Calculated properties

NiPt3Fe2 (P2/m), shear strain of +1.5% between the [001] and [010] directions | DFT-PBE | ⟨dNN⟩: 2.652 Å | shortest bond length from Ni to its first coordination sphere: 2.673 Å | longest center-to-vertex distance in the Ni coordination polyhedron: 2.726 Å
NbTiC2 (P4/mmm) | DFT-PBEsol | electronic DOS in a window of about ±0.2 eV centered on the Fermi energy: 0.324 states/eV per atom | mean carrier speed at the Fermi energy: 6.187 10⁵ m/s